Compound	Space group	System	Functional	Result
white tin (Sn)	-	(101) face, 22.7 Å film	DFT-PBEsol	density of electronic states g(E) within roughly 0.2 eV on either side of the Fermi level 0.485 states/eV per atom
Nb2CN	P3m1	-	vdW-DF-C09	density of electronic states g(E) within roughly 0.2 eV on either side of the Fermi level 0.697 states/eV per atom
FeB-type HfSi	-	-	DFT-PBEsol	density of electronic states g(E) within roughly 0.2 eV on either side of the Fermi level 0.217 states/eV per atom
intermetallic TaWMo2	Fm-3m, no. 225	-	DFT-PBE	density of electronic states g(E) within roughly 0.2 eV on either side of the Fermi level 0.454 states/eV per atom; mean Fermi velocity ⟨v_F⟩ 7.344 10⁵ m/s
LaPd2Sb2 (lanthanum palladium antimonide)	P4/nmm, no. 129	-	r²SCAN+rVV10	density of electronic states g(E) within roughly 0.2 eV on either side of the Fermi level 0.346 states/eV per atom
TaNbC (tantalum niobium carbide)	P3m1, no. 156	(11-20) face, 6.2 Å film	DFT-PBEsol	density of electronic states g(E) within roughly 0.2 eV on either side of the Fermi level 0.920 states/eV per atom
(11-20)-oriented intermetallic PdNi surface	R-3m, no. 166	6.6 Å film	DFT-PBEsol	density of electronic states g(E) within roughly 0.2 eV on either side of the Fermi level 1.609 states/eV per atom; spin polarization around the Fermi energy -73.81 %; largest atomic spin magnetic moment 0.877 μB
NbS2 (niobium sulfide)	P-3m1, no. 164	isolated sheet, 2 layers	PBE+D2	density of electronic states g(E) within roughly 0.2 eV on either side of the Fermi level 0.573 states/eV per atom
intermetallic Fe2Ni	-	(10-10) slab, about 10 Å thick ({211} on the underlying cubic axes), with Ru for the outermost Fe	DFT-PBE	density of electronic states g(E) within roughly 0.2 eV on either side of the Fermi level 1.246 states/eV per atom; spin polarization around the Fermi energy -26.30 %; largest atomic spin magnetic moment 2.616 μB
Co	-	(0001) slab, about 10 Å thick, with Cu for the outermost Co	DFT-PBE	density of electronic states g(E) within roughly 0.2 eV on either side of the Fermi level 0.809 states/eV per atom; spin polarization around the Fermi energy -59.11 %; largest atomic spin magnetic moment 1.607 μB
As	Cmce, no. 64	isolated sheet, 4 layers	rSCAN	density of electronic states g(E) within roughly 0.2 eV on either side of the Fermi level 0.056 states/eV per atom
MnPtSb	-	(110) film, about 11 Å thick	DFT-PBEsol	density of electronic states g(E) within roughly 0.2 eV on either side of the Fermi level 0.428 states/eV per atom; spin polarization around the Fermi energy 34.97 %; largest atomic spin magnetic moment 3.910 μB